According to DFT-r2SCAN, a (010) slab of Ge$_2$SeTe [Cm] (slab thickness = 8.1 Å) has a γ$_{surf}$ of 0.28 J/m².
According to DFT-PBE, a (11-20) slab of InGaPAs [P3m1] (slab thickness = 6.2 Å) has a γ$_{surf}$ of 0.52 J/m².
According to EAM (force field), the (11-20) surface of CoPd [R-3m] (6.7 Å film) has a γ$_{surf}$ of 1.90 J/m².
According to PET-OMat-S (machine-learned potential), a (110) slab of chalcopyrite CuInTe$_2$ (slab thickness = 6.6 Å) has a γ$_{surf}$ of 0.27 J/m².
According to DFT-r2SCAN, a (11-20) slab of In$_3$NPAs [P3m1] (slab thickness = 7.9 Å) has a γ$_{surf}$ of 0.44 J/m².
At the optB88-vdW level, a (11-20) slab of Li$_2$FCl [P3m1] (slab thickness = 14.2 Å) shows a γ$_{surf}$ of 0.10 J/m².
According to MACE-MPA-0 (machine-learned potential), a (010) slab of TiTaNbC$_3$ [Imm2] (slab thickness = 4.4 Å) has a γ$_{surf}$ of 2.05 J/m².
According to MACE-MPA-0+D3(BJ) (machine-learned potential), a (001) slab of TiGe$_2$O$_6$ [C2] (slab thickness = 5.9 Å) has a γ$_{surf}$ of 1.62 J/m².
According to EAM (force field), a (100) slab of Al$_2$Cu [C2/m] (slab thickness = 20.1 Å) has a γ$_{surf}$ of 1.27 J/m².
According to DFT-PBE, a (010) slab of TiPdSi$_2$ [Pmc2$_1$] (slab thickness = 9.5 Å) (remark: doubtful: it includes the strain energy of another functional's geometry) has a γ$_{surf}$ of 1.27 J/m².
At the revPBE level, a (11-20) slab of Ni$_2$Al$_5$ [R-3m] (slab thickness = 7.0 Å) (remark: doubtful: it includes the strain energy of another functional's geometry) shows a γ$_{surf}$ of 1.36 J/m².
At the DFT-PBEsol level, the (11-20) surface of δ-WN [P-6m2] (7.1 Å film) shows a γ$_{surf}$ of 2.13 J/m².
At the PBEsol+D3(BJ) level, a (11-20) slab of CdHgSeTe [P3m1] (slab thickness = 6.8 Å) (remark: doubtful: it includes the strain energy of another functional's geometry) shows a γ$_{surf}$ of 0.46 J/m².
According to DFT-PBEsol, a (0001) slab of hcp Rh (slab thickness = 15.2 Å) has a γ$_{surf}$ of 2.33 J/m².
According to DFT-PBEsol, a (0001) slab of ilmenite-type MgGeO$_3$ [R-3] (slab thickness = 9.2 Å) has a γ$_{surf}$ of 1.03 J/m².
At the r2SCAN+rVV10 level, a (11-20) slab of Ta$_2$BP [R-3m] (slab thickness = 6.7 Å) shows a γ$_{surf}$ of 2.85 J/m².